Q: What does GGA-PBEsol give for the (11-20) surface of BeZnS2 (R3m) (5.4 Å film)?
A: The surface energy is 0.6 J/m².

Task: estimate the PET-OMat-S+D3(BJ) (machine-learned potential) result for the (0 1 0) face of loellingite FeAs₂ (thickness t = 8.8 Å).
Answer: surface energy 1.7 J/m²

Q: What does PBE+D3(BJ) give for the (1 0 0) face of InGaP₂ (Pmn2₁) (thickness t = 6.0 Å) (remark: doubtful: it includes the strain energy of another functional's geometry)?
A: The surface energy is 0.9 J/m².

Task: estimate the MACE-MPA-0 (machine-learned potential) result for the (1 0 0) face of Li₂CaGeO₄ (I4̄2m) (thickness t = 12.8 Å).
Answer: surface energy 1.0 J/m²

Task: estimate the GGA-PBEsol result for the (1 1 0) face of monteponite (CdO) (thickness t = 6.7 Å).
Answer: surface energy 1.3 J/m²
Experimentally, CdO (Fm-3m) has a mean surface energy of 0.5 J/m² (rough surface enthalpy from heat of dissolution of powder, heat of solution calorimetry).

Q: What does r²SCAN give for the (112̄0) face of HfSiC₂ (R3m) (thickness t = 4.9 Å)?
A: The surface energy is 1.9 J/m².

Q: What does GGA-PBE give for the (101̄1) face of brizziite (NaSbO₃) (thickness t = 18.0 Å)?
A: The surface energy is 0.9 J/m².

Task: estimate the r²SCAN result for the (0 0 1) face of B27 TiSi (thickness t = 9.9 Å).
Answer: surface energy 2.6 J/m²

Task: estimate the GGA-PBE result for the (001) surface of C54 TiSi2 (Fddd) (10.7 Å film).
Answer: surface energy 1.9 J/m²

Q: What does r²SCAN give for the (0 0 1) face of B1 InP (thickness t = 8.2 Å)?
A: The surface energy is 0.5 J/m².
Experiment gives InP (F-43m) a surface energy of 0.86 J/m² ((110) face, fracture surface energy).

Task: estimate the GGA-PBEsol result for the (001) surface of HfMoSi (Pnma) (4.1 Å film).
Answer: surface energy 2.7 J/m²

Q: What does GGA-PBEsol give for the (010) surface of Ga3PAsSb (Cm) (4.1 Å film)?
A: The surface energy is 0.5 J/m².

Q: What does GGA-PBE give for the (1 1 0) face of Na₃Pb₂ (C2/m) (thickness t = 10.1 Å) (remark: doubtful: it includes the strain energy of another functional's geometry)?
A: The surface energy is 0.2 J/m².

Task: estimate the r²SCAN result for the (0 1 0) face of ZrTiSi₄ (Pmmn) (thickness t = 7.2 Å) (remark: doubtful: it includes the strain energy of another functional's geometry).
Answer: surface energy 1.6 J/m²

Task: estimate the PET-OMat-S (machine-learned potential) result for the (112̄0) face of w-BN (thickness t = 11.5 Å).
Answer: surface energy 2.3 J/m²

Task: estimate the GGA-PBE result for the (1 1 0) face of orthorhombic tridymite (SiO₂) (C222₁) (thickness t = 13.1 Å).
Answer: surface energy 1.7 J/m²
As measured, SiO2 (amorphous) has a mean surface energy of 0.26 J/m² (296 K, total surface energy (enthalpy), heat of solution).